Computed values

golden rule with model ε(q) on k·p from HSE with spin-orbit coupling, exact exchange interpolated by composition gives GaIn3As4 deformed to +1.3% strain a log10 of the direct electron Auger coefficient C_n of -27.21 cm⁶/s and a log10 of the direct hole Auger coefficient C_p of -27.62 cm⁶/s. Measurements on Ti on GaP find a Schottky barrier for electrons of 1.12 eV (300 K, n-type). r2SCAN gives the Ti contact on (110)-oriented GaP an electron barrier height of 1.40 eV. r2SCAN+rVV10 gives monoclinic PbThI6 [#11] a net magnetic moment μ of 0.00 Bohr magnetons per atom. r²SCAN predicts that SrBeO2 [I-42d] has a density of 4.75 g/cm³, an E_hull (compound itself excluded from the hull) of 179 meV per atom and an E_coh per atom of 5.62 eV/atom. r²SCAN gives a (110) slab of tetragonal BaPtSi3 [#107] (different surface termination) a γ_surf of 0.91 J m⁻². r²SCAN gives orthorhombic LaNdPt2InSnGe2 [#71] a density of 9.71 g/cm³ and a total DOS at the Fermi energy of 0.351 per eV per atom. r²SCAN gives monoclinic CsLiWO4 [#14] a volume per atom of 19.1 A^3/atom. r2SCAN+rVV10 predicts that trigonal SrTiTeO6 [#149] has an enthalpy of formation of -2.51 eV/atom. r²SCAN predicts that a (11-20) slab of hexagonal Zr5CuSb3 [#193] has a work function of 4.01 eV. r2SCAN predicts that GaSb doped to 10^20.02 cm⁻³ with zinc, grown at 700 °C in 10^−1 bar of hydrogen with the anion chemical potential a fraction 0.65 of the way from the anion-poor to the anion-rich limit, and subsequently annealed at 400 °C has a log10 of the hole concentration in cm⁻³ of 20.02, an acceptor ionization energy of 0.0106 eV and a supersaturation (μ − μ_sat) of -0.562 eV. PBE gives a (10-10) slab of hexagonal BaCuSb [#194] a γ_surf of 0.53 J m⁻². r²SCAN predicts that triclinic K2Zn2BeO4 [#2] has an enthalpy of formation of -1.85 eV/atom.